DFT results

At the DFT (PBEsol) level, Si4GePt3 (R3) shows a density of states within about 0.2 eV of the Fermi level of 0.319 states/eV per atom.
At the r2SCAN meta-GGA level, MgGa2Ge (P4/mmm) (remark: doubtful: it relaxed to a cell whose proportions differ from the given one's by over 8%) shows a density of states within about 0.2 eV of the Fermi level of 0.388 states/eV per atom, a mean Fermi velocity of 10.44 10⁵ m/s, a shear modulus (Hill average) of 12.37 GPa, a Young's modulus (Hill average) of 34.74 GPa, an elastic constant C11 of 98.70 GPa and an elastic constant C12 of 47.49 GPa.
At the PBEsol+SOC level, CsSrSb2As2 (Pm) shows a density of states within about 0.2 eV of the Fermi level of 0.331 states/eV per atom.
At the HSE06 hybrid DFT level, PtBiTe (Pmn21) shows a density of states within about 0.2 eV of the Fermi level of 0.425 states/eV per atom, a shear modulus (Hill average) of 31.40 GPa, a Young's modulus (Hill average) of 84.96 GPa, a Poisson's ratio (Hill average) of 0.353, a longitudinal speed of sound in a polycrystal of 3.495 km/s and a transverse speed of sound in a polycrystal of 1.666 km/s.
According to PBEsol+SOC, V2MoCu (Fm-3m) has a density of states within about 0.2 eV of the Fermi level of 1.279 states/eV per atom.
According to DFT (PBEsol), LaPtIn3 (I4mm) (+2% biaxial strain in the (001) plane) has a density of states within about 0.2 eV of the Fermi level of 0.501 states/eV per atom.
At the r2SCAN meta-GGA level, La2RuLi3 (R-3m) shows a density of states within about 0.2 eV of the Fermi level of 0.513 states/eV per atom, a Drude plasma energy (mean over directions) of 3.349 eV, a Drude plasma energy (in the basal plane) of 3.122 eV, a Drude plasma energy (along c) of 3.762 eV, a resistivity times mean free path, ρλ (mean over directions) of 21.71 10⁻¹⁶ Ω m² and a resistivity times mean free path, ρλ (in the basal plane) of 24.00 10⁻¹⁶ Ω m².
According to DFT (PBEsol), TiRu3B (Pm-3m) has a density of states within about 0.2 eV of the Fermi level of 0.593 states/eV per atom, a shear modulus (Hill average) of 159.8 GPa, a Young's modulus (Hill average) of 398.8 GPa, an elastic constant C11 of 543.0 GPa, an elastic constant C12 of 124.1 GPa and an elastic constant C44 of 133.2 GPa.
According to r2SCAN meta-GGA, BaAgZnAl2 (Imm2) has a density of states within about 0.2 eV of the Fermi level of 0.590 states/eV per atom, a Drude plasma energy (mean over directions) of 4.560 eV and a resistivity times mean free path, ρλ (mean over directions) of 15.01 10⁻¹⁶ Ω m².
According to GFN1-xTB (tight binding), SnGe8C (R3m) has a density of states within about 0.2 eV of the Fermi level of 0.181 states/eV per atom.
According to r2SCAN meta-GGA, VWAuPt (Pmmm) (lattice parameters set to VWRhPt values) has a density of states within about 0.2 eV of the Fermi level of 0.904 states/eV per atom, a mean Fermi velocity of 3.387 10⁵ m/s, a Drude plasma energy (mean over directions) of 5.328 eV and a resistivity times mean free path, ρλ (mean over directions) of 8.065 10⁻¹⁶ Ω m².
According to r2SCAN meta-GGA, TaH (Cccm) has a density of states within about 0.2 eV of the Fermi level of 0.220 states/eV per atom, a mean Fermi velocity of 6.803 10⁵ m/s, a shear modulus (Hill average) of 76.88 GPa, a Young's modulus (Hill average) of 206.1 GPa, a Poisson's ratio (Hill average) of 0.341 and a longitudinal speed of sound in a polycrystal of 4.640 km/s.